First-principles data

At the PBEsol level, Ba$_{2}$Sr$_{2}$Cd$_{4}$Si$_{3}$Ge [I4mm] (fixed Ba$_{2}$Sr$_{2}$Mg$_{4}$Si$_{3}$Ge cell) shows a near-Fermi-level density of states (DOS, window half-width ≈ 0.4 eV) of 0.253 states/eV per atom. According to PBEsol, ScPtPdIn [Imm2] has a near-Fermi-level density of states (DOS, window half-width ≈ 0.4 eV) of 0.488 states/eV per atom. According to PBEsol, Ag$_{4}$CuAu$_{3}$Bi$_{4}$ [I$\bar{4}$2m] has a near-Fermi-level density of states (DOS, window half-width ≈ 0.4 eV) of 0.319 states/eV per atom. At the r²SCAN level, Pt$_{2}$B [P4/mmm] shows a near-Fermi-level density of states (DOS, window half-width ≈ 0.4 eV) of 0.267 states/eV per atom and a frequency of the highest optical mode at Γ in the computed cell of 278.3 1/cm. According to MS-B86bl, Hf4AgCu [P4/mmm] has a near-Fermi-level density of states (DOS, window half-width ≈ 0.4 eV) of 0.546 states/eV per atom. According to r²SCAN-L, Pt$_{3}$Al [I4/mcm] has a near-Fermi-level density of states (DOS, window half-width ≈ 0.4 eV) of 0.534 states/eV per atom. According to PBEsol+SOC, MnIrPtAu [Pmmm] has a near-Fermi-level density of states (DOS, window half-width ≈ 0.4 eV) of 0.902 states/eV per atom, a maximum local spin moment of 3.616 μB and a max. abs. orbital moment on a single atom of 0.097 μB. According to LDA, Co$_{2}$Ge [Fm$\bar{3}$m] has a near-Fermi-level density of states (DOS, window half-width ≈ 0.4 eV) of 1.461 states/eV per atom. According to HSE06, Ta$_{2}$W$_{2}$Ru [P$\bar{1}$] has a near-Fermi-level density of states (DOS, window half-width ≈ 0.4 eV) of 0.564 states/eV per atom. At the HISS level, YRh2AlGa [Fmm2] shows a near-Fermi-level density of states (DOS, window half-width ≈ 0.4 eV) of 0.358 states/eV per atom, a frequency of the highest optical mode at Γ in the computed cell of 368.7 1/cm and an energy of mixing ΔE$_{mix}$ (reference states: YRh$_{2}$Ga$_{2}$ and YRh$_{2}$Al$_{2}$, both in space group I4/mmm) of -5.625 meV atom⁻¹. At the r²SCAN level, Zr$_{2}$TaRh$_{9}$ [P$\bar{3}$m1] shows a near-Fermi-level density of states (DOS, window half-width ≈ 0.4 eV) of 0.734 states/eV per atom, a frequency of the highest optical mode at Γ in the computed cell of 239.9 1/cm and an energy of mixing ΔE$_{mix}$ (reference states: TaRh$_{3}$ and ZrRh$_{3}$, both in space group Pm$\bar{3}$m) of -4.363 meV atom⁻¹. According to optB88-vdW, TiV5Al2C4 [P3m1] has a near-Fermi-level density of states (DOS, window half-width ≈ 0.4 eV) of 0.472 states/eV per atom. At the HSE06 level, PdAlSn [F$\bar{4}$3m] shows a near-Fermi-level density of states (DOS, window half-width ≈ 0.4 eV) of 0.277 states/eV per atom, a frequency of the highest optical mode at Γ in the computed cell of 232.6 1/cm and an energy of mixing ΔE$_{mix}$ (reference states: PdAl$_{2}$ and PdSn$_{2}$, both in space group Fm$\bar{3}$m) of -12.42 meV atom⁻¹. According to TM, Zr3Ti6CN2 [C2/m] (+2.4% biaxial strain in the (001) plane, other dimensions held) has a near-Fermi-level density of states (DOS, window half-width ≈ 0.4 eV) of 0.734 states/eV per atom, an E$_{strained}$ − E$_{unstrained}$ of 17.14 meV atom⁻¹ and a mean in-plane stress (negative in compression) of 7.458 GPa. According to SG4, Hf$_{2}$W$_{3}$VC$_{6}$ [P3m1] has a near-Fermi-level density of states (DOS, window half-width ≈ 0.4 eV) of 0.398 states/eV per atom. According to PBEsol, Cd$_{2}$Mn$_{5}$Te$_{7}$ [R3m] (fixed Cd$_{2}$Zn$_{5}$Te$_{7}$ cell) has a near-Fermi-level density of states (DOS, window half-width ≈ 0.4 eV) of 0.526 states/eV per atom, a degree of spin polarisation around E$_{F}$ of -58.16 % and a maximum local spin moment of 4.300 μB.